DFT results

HSE06 gives a vacancy–germanium defect pair (Va_Ga–Ge_Ga) in GaAs (minimum-energy geometry along the jump path) (remark: the same calculation in r2SCAN missed its lab check) a lowest eigenvalue of the elastic dipole tensor in charge state -2, with the Fermi level at the VBM (positive for lattice expansion) of -7.3 eV, a middle of the three eigenvalues of the elastic dipole P, charge state q = -2, Fermi level pinned at the VBM, P > 0 for expansion of -7.1 eV and a P1 in the -2 charge state for EF = Ev (elastic dipole principal values ordered P1 ≥ P2 ≥ P3, positive for dilatation of the crystal) of -6.4 eV.
HSE06 predicts that Li on Al's site next to Ti on Al's site in wurtzite AlN in P63mc (in its lowest form at each charge) (remark: not checked against measurements) has a lowest eigenvalue of the elastic dipole tensor in charge state -1, with the Fermi level at the VBM (positive for lattice expansion) of -3.4 eV, a middle of the three eigenvalues of the elastic dipole P, charge state q = -1, Fermi level pinned at the VBM, P > 0 for expansion of 12.0 eV and a P1 in the -1 charge state for EF = Ev (elastic dipole principal values ordered P1 ≥ P2 ≥ P3, positive for dilatation of the crystal) of 13.8 eV.
DD-r2SCAN gives substitutional zinc on the silicon site (Zn_Si) in β-Si₃N₄ in No. 176 (most stable geometry for each charge state) (remark: not checked against measurements) a lowest eigenvalue of the elastic dipole tensor in charge state -2, with the Fermi level at the VBM (positive for lattice expansion) of 11.4 eV, a middle of the three eigenvalues of the elastic dipole P, charge state q = -2, Fermi level pinned at the VBM, P > 0 for expansion of 17.1 eV and a P1 in the -2 charge state for EF = Ev (elastic dipole principal values ordered P1 ≥ P2 ≥ P3, positive for dilatation of the crystal) of 18.1 eV.
DD-r2SCAN predicts that substitutional cobalt on the silicon site (Co_Si) in Si₂N₂O in No. 36 (most stable geometry for each charge state) (remark: the supercell may bias an open shell's anisotropy; not checked against measurements) has a lowest eigenvalue of the elastic dipole tensor in charge state -2, with the Fermi level at the VBM (positive for lattice expansion) of 9.5 eV, a middle of the three eigenvalues of the elastic dipole P, charge state q = -2, Fermi level pinned at the VBM, P > 0 for expansion of 14.3 eV and a P1 in the -2 charge state for EF = Ev (elastic dipole principal values ordered P1 ≥ P2 ≥ P3, positive for dilatation of the crystal) of 19.6 eV.
r2SCAN gives a nitrogen–boron defect pair (N_Si–B_Si) in Si (most stable geometry for each charge state) an algebraically smallest eigenvalue of Pij, the elastic dipole tensor, in the 0 charge state (positive if the crystal expands) of -24.4 eV, a second-largest principal component of the elastic dipole tensor for charge state 0 (positive if the defect expands the lattice) of -24.4 eV and a highest principal component of the elastic dipole tensor, P_max (charge state 0, positive for expansion of the host) of -4.3 eV.
DD-r2SCAN predicts that substitutional nitrogen on the oxygen site (N_O) in HfZrO₄ in No. 7 (ordered alloy, ground-state structure in each charge state) (remark: not checked against measurements) has a lowest eigenvalue of the elastic dipole tensor in charge state +1, with the Fermi level at the VBM (positive for lattice expansion) of 1.1 eV, a middle of the three eigenvalues of the elastic dipole P, charge state q = +1, Fermi level pinned at the VBM, P > 0 for expansion of 8.0 eV and a P1 in the +1 charge state for EF = Ev (elastic dipole principal values ordered P1 ≥ P2 ≥ P3, positive for dilatation of the crystal) of 11.3 eV.
PBEsol predicts that substitutional phosphorus on the silicon site (P_Si) in MnP-type NiSi (remark: not checked against measurements) has a P_min, lowest principal value of the elastic dipole tensor Pij (P > 0 for expansion) of -0.7 eV, a P2, elastic dipole tensor eigenvalue with P1 ≤ P2 ≤ P3 (positive for expansion) of -0.2 eV and an elastic dipole tensor, max. principal value (> 0 for expansion) of -0.1 eV.
r2SCAN gives substitutional arsenic on the oxygen site (As_O) in cubic In₂O₃ (most stable geometry for each charge state) (remark: not checked against measurements) a lowest eigenvalue of the elastic dipole tensor in charge state +1, with the Fermi level at the VBM (positive for lattice expansion) of 11.2 eV, a middle of the three eigenvalues of the elastic dipole P, charge state q = +1, Fermi level pinned at the VBM, P > 0 for expansion of 17.1 eV and a P1 in the +1 charge state for EF = Ev (elastic dipole principal values ordered P1 ≥ P2 ≥ P3, positive for dilatation of the crystal) of 29.2 eV.